DFT results

* MgSiO$_{3}$ in the amorphous state, one triplet O2 molecule, most stable site in a single supercell, center 2.73 Å from the nearest unperturbed host atom, shortest guest–host distance d(O–Mg) = 2.68 Å, static: r2SCAN+rVV10 (remark: a learned potential made the glass; the search can miss sites where the gas takes an electron or reacts) harmonic wavenumber of the guest with the glass held still (highest mode) 1590 cm-1, harmonic wavenumber of the guest with the glass held still (2nd highest mode) 180 cm-1, harmonic wavenumber of the guest with the glass held still (3rd highest mode) 150 cm-1, harmonic wavenumber of the guest with the glass held still (4th highest mode) 110 cm-1, harmonic wavenumber of the guest with the glass held still (5th highest mode) 90 cm-1, harmonic wavenumber of the guest with the glass held still (6th highest mode) 70 cm-1
* amorphous MgAl2O4, one H2 molecule, at one cell's lowest site, centred 2.45 Å from the nearest atom of the undisturbed glass, closest contact H to O 2.28 Å, at rest: r2SCAN+rVV10 (remark: a learned potential made the glass) harmonic wavenumber of the guest with the glass held still (highest mode) 4270 cm-1, harmonic wavenumber of the guest with the glass held still (2nd highest mode) 640 cm-1, harmonic wavenumber of the guest with the glass held still (3rd highest mode) 550 cm-1, harmonic wavenumber of the guest with the glass held still (4th highest mode) 500 cm-1, harmonic wavenumber of the guest with the glass held still (5th highest mode) 400 cm-1, harmonic wavenumber of the guest with the glass held still (6th highest mode) 290 cm-1
* GeSe$_{2}$ in the amorphous state, one CO2 molecule, guest at the saddle point, in the migration bottleneck of one glass model, centred 2.13 Å from the nearest atom before gas insertion, tightest contact O to Se 2.97 Å: r2SCAN+rVV10 (remark: a learned potential made the glass) harmonic wavenumber of the guest with the glass held still (7th highest mode) 110 cm-1, harmonic wavenumber of the guest with the glass held still (8th highest mode) 70 cm-1
* Hf$_{2}$Si$_{2}$O$_{5}$N$_{2}$ in the amorphous state, one triplet O2 molecule, TS at the bottleneck of a single cell, center 1.77 Å from the nearest atom of the guest-free glass, closest contact d(O···O) = 2.32 Å: r2SCAN+rVV10 (remark: a learned potential made the glass; bonds of the glass change; the search can miss sites where the gas takes an electron or reacts; for the intact gas, which may also react with the glass; what the saddle joins is unconfirmed; the top is approximate, as no saddle converged) harmonic wavenumber of the guest with the glass held still (highest mode) 1520 cm-1, harmonic wavenumber of the guest with the glass held still (2nd highest mode) 360 cm-1, harmonic wavenumber of the guest with the glass held still (3rd highest mode) 350 cm-1, harmonic wavenumber of the guest with the glass held still (4th highest mode) 220 cm-1, harmonic wavenumber of the guest with the glass held still (5th highest mode) 150 cm-1
* amorphous GeS2, one H2O molecule, at one cell's lowest site, centred 2.37 Å from the nearest atom of the undisturbed glass, closest contact O to Ge 2.00 Å, at rest: r2SCAN+rVV10 (remark: a learned potential made the glass; bonds of the glass change) harmonic wavenumber of the guest with the glass held still (7th highest mode) 380 cm-1, harmonic wavenumber of the guest with the glass held still (8th highest mode) 250 cm-1, harmonic wavenumber of the guest with the glass held still (9th highest mode) 190 cm-1
* Nb$_{2}$O$_{5}$ in the amorphous state, one H2O molecule, at one cell's bottleneck, in a ring of 5 Nb and 5 O atoms, centred 1.65 Å from the nearest atom of the undisturbed glass, closest contact H to O 2.17 Å, at the transition state: r2SCAN+rVV10 (remark: a learned potential made the glass; bonds of the glass change; for the intact gas, which may also react with the glass; one of the path's saddles is unconfirmed, so the barrier may be too low; a lower path may be missing) harmonic wavenumber of the guest with the glass held still (highest mode) 3680 cm-1, harmonic wavenumber of the guest with the glass held still (2nd highest mode) 3620 cm-1, harmonic wavenumber of the guest with the glass held still (3rd highest mode) 1560 cm-1, harmonic wavenumber of the guest with the glass held still (4th highest mode) 690 cm-1, harmonic wavenumber of the guest with the glass held still (5th highest mode) 520 cm-1, harmonic wavenumber of the guest with the glass held still (6th highest mode) 410 cm-1
* GeO$_{2}$ in the amorphous state, one H2O molecule, most stable site in a single supercell, center 2.4 Å from the nearest unperturbed host atom, shortest guest–host distance d(H–O) = 1.77 Å, static: r2SCAN+rVV10 (remark: a learned potential made the glass) harmonic wavenumber of the guest with the glass held still (7th highest mode) 290 cm-1, harmonic wavenumber of the guest with the glass held still (8th highest mode) 260 cm-1, harmonic wavenumber of the guest with the glass held still (9th highest mode) 160 cm-1
* a-SiOₓ (x = 1.75, Si$_{40}$O$_{70}$ model), one NH3 molecule, at one cell's bottleneck, in a ring of 7 Si and 7 O atoms, centred 1.78 Å from the nearest atom of the undisturbed glass, closest contact N to Si 1.93 Å, at the transition state: r2SCAN+rVV10 (remark: the glass is a bond-switching model) harmonic wavenumber of the guest with the glass held still (highest mode) 3530 cm-1, harmonic wavenumber of the guest with the glass held still (2nd highest mode) 3480 cm-1, harmonic wavenumber of the guest with the glass held still (3rd highest mode) 3400 cm-1, harmonic wavenumber of the guest with the glass held still (4th highest mode) 1630 cm-1, harmonic wavenumber of the guest with the glass held still (5th highest mode) 1620 cm-1, harmonic wavenumber of the guest with the glass held still (6th highest mode) 1320 cm-1
* a-Si:H (10% H, H$_{12}$Si$_{108}$ cell), one Kr atom, most stable site in a single supercell, center 2.32 Å from the nearest unperturbed host atom, shortest guest–host distance d(Kr–H) = 2.53 Å, static: r2SCAN+rVV10 (remark: a learned potential made the glass) harmonic wavenumber of the guest with the glass held still (highest mode) 120 cm-1, harmonic wavenumber of the guest with the glass held still (2nd highest mode) 70 cm-1, harmonic wavenumber of the guest with the glass held still (3rd highest mode) 40 cm-1
* silicon-rich hydrogenated amorphous silicon nitride (SiN:H) with 13% H (modelled as Si52N56H16), one N2 molecule, at one cell's lowest site, centred 2.36 Å from the nearest atom of the undisturbed glass, closest contact N to H 2.46 Å, at rest: r2SCAN+rVV10 (remark: the glass is a bond-switching model; for the intact gas, which may also react with the glass) harmonic wavenumber of the guest with the glass held still (highest mode) 2470 cm-1, harmonic wavenumber of the guest with the glass held still (2nd highest mode) 170 cm-1, harmonic wavenumber of the guest with the glass held still (3rd highest mode) 140 cm-1, harmonic wavenumber of the guest with the glass held still (4th highest mode) 90 cm-1, harmonic wavenumber of the guest with the glass held still (5th highest mode) 70 cm-1, harmonic wavenumber of the guest with the glass held still (6th highest mode) 60 cm-1
* amorphous SnO2, one Kr atom, at one cell's lowest site, centred 2.28 Å from the nearest atom of the undisturbed glass, closest contact Kr to O 2.65 Å, at rest: r2SCAN+rVV10 (remark: a learned potential made the glass) harmonic wavenumber of the guest with the glass held still (highest mode) 180 cm-1, harmonic wavenumber of the guest with the glass held still (2nd highest mode) 120 cm-1, harmonic wavenumber of the guest with the glass held still (3rd highest mode) 100 cm-1
* Al$_{3}$O$_{3}$N in the amorphous state, one N2 molecule, at one cell's bottleneck, in a ring of 5 Al, 2 N and 3 O atoms, centred 2.01 Å from the nearest atom of the undisturbed glass, closest contact N to O 2.15 Å, at the transition state: r2SCAN+rVV10 (remark: a learned potential made the glass; bonds of the glass change; for the intact gas, which may also react with the glass; the gas is partly an ion, which semilocal DFT favours; a lower path may be missing) harmonic wavenumber of the guest with the glass held still (highest mode) 2250 cm-1, harmonic wavenumber of the guest with the glass held still (2nd highest mode) 560 cm-1, harmonic wavenumber of the guest with the glass held still (3rd highest mode) 440 cm-1, harmonic wavenumber of the guest with the glass held still (4th highest mode) 320 cm-1, harmonic wavenumber of the guest with the glass held still (5th highest mode) 260 cm-1
* Sc$_{2}$O$_{3}$ in the amorphous state, one Ne atom, most stable site in a single supercell, center 2.47 Å from the nearest unperturbed host atom, shortest guest–host distance d(Ne–O) = 2.54 Å, static: r2SCAN+rVV10 (remark: a learned potential made the glass) harmonic wavenumber of the guest with the glass held still (highest mode) 240 cm-1, harmonic wavenumber of the guest with the glass held still (2nd highest mode) 200 cm-1, harmonic wavenumber of the guest with the glass held still (3rd highest mode) 90 cm-1
* B-doped silica glass with B/Si = 4/15 (simulated as Si$_{30}$B$_{8}$O$_{72}$), one N2 molecule, at one cell's bottleneck, in a ring of 9 Si, 1 B and 10 O atoms, centred 1.98 Å from the nearest atom of the undisturbed glass, closest contact N to B 2.50 Å, at the transition state: r2SCAN+rVV10 (remark: the glass is a bond-switching model) harmonic wavenumber of the guest with the glass held still (highest mode) 2490 cm-1, harmonic wavenumber of the guest with the glass held still (2nd highest mode) 270 cm-1, harmonic wavenumber of the guest with the glass held still (3rd highest mode) 220 cm-1, harmonic wavenumber of the guest with the glass held still (4th highest mode) 140 cm-1, harmonic wavenumber of the guest with the glass held still (5th highest mode) 120 cm-1
* Zr$_{2}$Al$_{2}$O$_{7}$ in the amorphous state, one Ar atom, at one cell's bottleneck, in a ring of 6 Zr and 6 O atoms, centred 1.05 Å from the nearest atom of the undisturbed glass, closest contact Ar to O 2.49 Å, at the transition state: r2SCAN+rVV10 (remark: a learned potential made the glass; bonds of the glass change; one of the path's saddles is unconfirmed, so the barrier may be too low; a lower path may be missing) harmonic wavenumber of the guest with the glass held still (highest mode) 350 cm-1, harmonic wavenumber of the guest with the glass held still (2nd highest mode) 260 cm-1
* TiSi$_{2}$O$_{6}$ in the amorphous state, one NH3 molecule, at one cell's bottleneck, in a ring of 1 Ti, 5 Si and 6 O atoms, centred 1.66 Å from the nearest atom of the undisturbed glass, closest contact H to O 1.76 Å, at the transition state: r2SCAN+rVV10 (remark: a learned potential made the glass; one of the path's saddles is unconfirmed, so the barrier may be too low; a lower path may be missing) harmonic wavenumber of the guest with the glass held still (highest mode) 3560 cm-1, harmonic wavenumber of the guest with the glass held still (2nd highest mode) 3500 cm-1, harmonic wavenumber of the guest with the glass held still (3rd highest mode) 3400 cm-1, harmonic wavenumber of the guest with the glass held still (4th highest mode) 1650 cm-1, harmonic wavenumber of the guest with the glass held still (5th highest mode) 1620 cm-1, harmonic wavenumber of the guest with the glass held still (6th highest mode) 1220 cm-1
* a-SiOₓ (x = 1.5, Si$_{44}$O$_{66}$ model), one N2 molecule, at one cell's bottleneck, in a ring of 10 Si and 9 O atoms, centred 2.48 Å from the nearest atom of the undisturbed glass, closest contact N to O 2.71 Å, at the transition state: r2SCAN+rVV10 (remark: the glass is a bond-switching model) harmonic wavenumber of the guest with the glass held still (highest mode) 2500 cm-1, harmonic wavenumber of the guest with the glass held still (2nd highest mode) 190 cm-1, harmonic wavenumber of the guest with the glass held still (3rd highest mode) 170 cm-1, harmonic wavenumber of the guest with the glass held still (4th highest mode) 150 cm-1, harmonic wavenumber of the guest with the glass held still (5th highest mode) 130 cm-1